OFR2 predicts that SrO4 in C2/c (remark: doubtful: it includes the strain energy of another functional's geometry) has a ΔHf of -1.14 eV/atom.
r²SCAN gives TaNbGaC in Pm an electronic DOS in a window of about ±0.2 eV centered on the Fermi energy of 0.335 states/eV per atom.
vdW-DF2 predicts that Y3Au2Al7 in R-3m has an average volume per atom of 20.4 Å^3/atom.
r²SCAN+D3(BJ) predicts that Rb6GaBAs4 in C2 has an electron effective mass m* of 0.36 m_0.
HLE17 predicts that LaFCl2 in P63/mmc (-1.6% biaxial strain in the (0001) plane) (remark: doubtful) has a calculated minimum vertical band gap of 2.403 eV.
r²SCAN predicts that La2Ni3MnSi4 in P-4m2 (on the lattice of La2Ni3MnGe4) has an elastic Debye temperature θD of 389.4 K.
r²SCAN gives LiPbCoH6 in P3m1 a ΔHf of -0.04 eV/atom.
rev-vdW-DF2 predicts that VSn2PtS8 in P2/m (-2.4% uniaxial strain along [100]) has a distance from Sn to its farthest first-shell neighbor of 2.564 Å and a mean transverse normal strain of 0.921 %.
PBEsol predicts that ErPtSb in P42/mmc has an electronic DOS in a window of about ±0.4 eV centered on the Fermi energy of 1.976 states/eV per atom, a near-EF spin polarization of -77.85 %, a maximum atom-resolved spin moment of 2.483 μB and a relative energy vs. F-43m ordering of 287.4 meV atom⁻¹.
r²SCAN+D3(BJ)-ATM+SOC gives C5H3BrN2O2 in P1 (at 4 GPa) an average volume per atom of 10.0 Å^3/atom.
PBEsol gives BaSnHf2O6 in Fm-3m a hole conductivity effective mass (directional harmonic mean) of 0.869 m_0.
mBEEF predicts that Ru3Pt2NiAl2 in P4/mmm (+3.6% shear strain between [001] and [110]) has an electronic DOS in a window of about ±0.2 eV centered on the Fermi energy of 0.925 states/eV per atom.
r²SCAN gives VRh in P4/mmm an electronic DOS in a window of about ±0.2 eV centered on the Fermi energy of 0.998 states/eV per atom and a Fermi-surface average of vF of 4.665 10⁵ m/s.
LDA predicts that MoV3O8 in P2/m has an electronic DOS in a window of about ±0.4 eV centered on the Fermi energy of 0.648 states/eV per atom, a near-EF spin polarization of 25.18 % and a maximum atom-resolved spin moment of 0.805 μB.
r²SCAN gives Sr2GeTe4 in P21/m an average volume per atom of 35.7 Å^3/atom.
r²SCAN+D3(BJ) gives PbH3BrClF in Pnma (on the lattice of SnH3BrClF) an avg. NN distance rNN of 1.929 Å and a Pb-site bond length averaged over the 3 nearest neighbours of 1.737 Å.
r²SCAN gives TaNb2SiC4 in P3m1 (P3m1 order with 20% unlike pairs) a lattice parameter along the a axis of 3.295 Å, a cell length c of 11.24 Å, a calculated density of 6.957 g/cm³ and an avg. NN distance rNN of 2.012 Å.
r²SCAN gives Y6Si2PTe3 in C2/m (+2% biaxial strain in the (001) plane) an average volume per atom of 27.7 Å^3/atom.
vdW-DF-cx predicts that In5As2Sb3 in R3m has a ΔHf of -0.09 eV/atom.
HISS gives Mn3Pt2Fe3 in R-3m (at 4.5 GPa) (remark: not the ground state; doubtful: the cells may be in different spin or electronic states, so their differences needn't come from the stated change) an electronic DOS in a window of about ±0.2 eV centered on the Fermi energy of 0.172 states/eV per atom, a near-EF spin polarization of 20.51 % and a maximum atom-resolved spin moment of 4.131 μB.
HSE06+D3(BJ) predicts that C14H8CuN6O2 in P-1 (at 3 GPa) has a maximum atom-resolved spin moment of 0.657 μB.
rMS-RPBEl gives cubic BaNbO3 a calculated E_gap of 0.00 eV.
HSEsol gives Pd2NiSn in P4/mmm a bulk modulus of 188 GPa.
PBEsol gives Cd3ZnS3Se in P4/mmm an average volume per atom of 19.6 Å^3/atom.